First-principles data

Calculations on K4NaLiB2P4 (Cm) (at 1 GPa) with DFT-HSE06 yield a strong-absorption edge at α = 10 × 10⁴ cm⁻¹ of 3.002 eV, a R(589 nm) of 17.89 %, a 589 nm refractive index of 2.466, a 589 nm extinction coefficient of 0.000, a 193 nm refractive index of 1.801 and a 193 nm extinction coefficient of 1.195. With DFT-PBEsol, we obtain for HfMo5 (No. 65) a compression modulus of 242 GPa. Calculations on ordered Hf0.25Ti0.75C (No. 47) with DFT-r2SCAN yield a computed electronic band gap of 0.00 eV. Calculations on Nb2SeS (Pmm2) (Pmm2 order with 50% unlike pairs) with DFT-r2SCAN yield a lattice constant a of 3.359 Å, a unit-cell parameter b of 3.395 Å, a c-axis length of 11.79 Å, a crystal density of 7.333 g/cm³ and a nearest-neighbor distance averaged over all atoms of 2.538 Å. Calculations on VMoS2Te2 (R3m) with r²SCAN+D3(BJ) yield a density of states within about 0.2 eV of the Fermi energy of 0.199 states/eV per atom, an electron spin polarization in an energy window around EF of 9.50 % and a largest atomic spin magnetic moment of 1.074 μ_B. Calculations on Cs2NaLi2Br5 (P1) (+1.5% uniaxial strain along [100]) with DFT-r2SCAN (remark: doubtful: the cell's symmetry or starting geometry may have kept it from a lower structure) yield a computed electronic band gap of 4.90 eV. With RPA@PBEsol, we obtain for FeIrMnGa (No. 216) (remark: doubtful: it includes the strain energy of another functional's geometry) a formation enthalpy of -0.27 eV per atom. Calculations on ZrPt4Au4 (No. 139) (+2.25% shear strain between [100] and [001]) with DFT-PBEsol yield a density of states within about 0.2 eV of the Fermi energy of 0.280 states/eV per atom, a strain energy of 2.010 meV per atom and a shear stress component of 1.733 GPa. With DFT-r2SCAN, we obtain for Fe5Pd6Ge (No. 71) a density of states within about 0.4 eV of the Fermi energy of 0.627 states/eV per atom, an electron spin polarization in an energy window around EF of -60.56 % and a largest atomic spin magnetic moment of 3.237 μ_B. With revTPSS, we obtain for WRu2Pt (No. 38) (-3% biaxial strain in the (001) plane, other dimensions held) a density of states within about 0.2 eV of the Fermi energy of 0.711 states/eV per atom, a strain energy of 65.45 meV per atom and a mean in-plane normal stress in the tension-positive convention of -26.51 GPa. Calculations on PtPd3Ni4 (No. 139) with EAM (force field) yield a Voigt–Reuss–Hill shear modulus of 53.08 GPa, an E_VRH of 144.2 GPa, an elastic stiffness coefficient c11 of 214.4 GPa, an elastic stiffness coefficient c12 of 141.0 GPa, an elastic stiffness coefficient c13 of 154.1 GPa and an elastic stiffness coefficient c33 of 201.5 GPa. Calculations on NbPt2 (No. 227) with DFT-r2SCAN (remark: doubtful: two programs disagree under PBEsol) yield an elastic stiffness coefficient c11 of 373.9 GPa, a νH of 0.298 and a longitudinal sound velocity vl (polycrystalline) of 5.108 km s⁻¹. Calculations on Zn6Hg2S6TeSe (Imm2) (+0.8% biaxial strain in the (001) plane) with DFT-r2SCAN yield a directionally averaged hole effective mass (harmonic mean) of 0.295 m₀, a strain energy of 0.589 meV per atom and a mean in-plane normal stress in the tension-positive convention of 0.560 GPa. With DFT-r2SCAN, we obtain for AuAg2SnBi (P3m1) a density of states within about 0.2 eV of the Fermi energy of 0.412 states/eV per atom. With BEEF-vdW, we obtain for Pb2OPo (No. 129) an average volume per atom of 29.5 A^3/atom. With r²SCAN+D4, we obtain for AgHg2InS4 (No. 8) a strong-absorption edge at α = 10 × 10⁴ cm⁻¹ of 2.264 eV, a R(589 nm) of 23.12 %, a 589 nm refractive index of 2.786, a 589 nm extinction coefficient of 0.401, a 193 nm refractive index of 2.190 and a 193 nm extinction coefficient of 1.419. Calculations on Cd6S2Se3Te (No. 8) with evGW@r²SCAN yield a computed electronic band gap of 1.39 eV. With DFT-r2SCAN, we obtain for Pd3IrGe4 (No. 12) a d_avg (Pd site to first-shell neighbours) of 2.783 Å. With DFT (LDA), we obtain for PtMoO4 (No. 30) (remark: doubtful: it includes the strain energy of another functional's geometry) an energy relative to the P2/c ordering of 75.14 meV per atom. With SevenNet-0 (machine-learned potential), we obtain for ordered AgAl0.5In0.5O2 (No. 10) (remark: without LO-TO splitting) a maximum zone-center phonon frequency (no LO-TO splitting) of 591 cm^-1. With DFT-HSE06, we obtain for Sr2NiAuAl4 (No. 38) a computed electronic band gap of 0.00 eV. Calculations on SrPtSbAs (No. 11) with DFT-PBEsol yield a density of states within about 0.4 eV of the Fermi energy of 0.340 states/eV per atom and an energy relative to the Amm2 ordering of 2.988 meV per atom. Calculations on ordered TiGe0.5Si0.5O4 (No. 82) with DFT-PBEsol (remark: doubtful) yield an electron band mass of 3.11 m₀. Calculations on Pb2HgSTeSe (No. 8) with DFT-HSE06 yield a computed smallest valence-to-conduction band gap at the same k-point of 1.096 eV.